Computed values

Task: estimate the r²SCAN+rVV10 result for Cs2PbO2 (space group P-1).
Answer: calculated bandgap energy 2.1 eV

Task: estimate the DFT-r2SCAN result for CaPdSn (space group Pnma).
Answer: crystallographic density D_x 6.48 g cm⁻³, energy above the convex hull of competing phases -42 meV atom⁻¹, cohesive energy (E_coh) 3.99 eV atom⁻¹ and electronic density of states at the Fermi level N(E_F) 0.37 per eV per atom

Task: estimate the G0W0 with spin-orbit coupling result for AgMg2InTe4 (space group I-42m).
Answer: calculated bandgap energy 2.2 eV

Task: estimate the DFT (HSE06) result for Sr2CuF6 (space group Cmce).
Answer: HSE06 starting-point band gap for G0W0 5.55 eV

Task: estimate the r²SCAN+U result for Co3(AsO4)2 (space group P21/c) (remark: the magnetic order is undecided).
Answer: magnetization M 0.2 μB per atom

Q: What does DFT-r2SCAN give for a (0 1 2)-oriented GdCoAl4 surface (space group Pmma)?
A: The specific surface energy is 1.5 J m-2.

Task: estimate the DFT-r2SCAN result for HfAl4C4 (space group P-3m1).
Answer: calculated bandgap energy 0.0 eV

Q: What does DFT-r2SCAN give for Ca5B2 (space group C2/c) (no spin)?
A: The V/N is 26 A^3/atom.

Task: estimate the DFT-r2SCAN result for Zr2N2Se (space group P6_3/mmc).
Answer: compression modulus 160 GPa

Q: What does r²SCAN+rVV10 give for Mg3V2O8 (space group Cmce)?
A: The ΔH_f is -2.9 eV atom⁻¹.

Task: estimate the DFT-r2SCAN result for K2In2SnO6 (space group Cmcm).
Answer: V/N 16 A^3/atom

Q: What does DFT-r2SCAN give for the (01-12) surface of Y2TeS (space group R3m)?
A: The specific surface energy is 0.9 J m-2.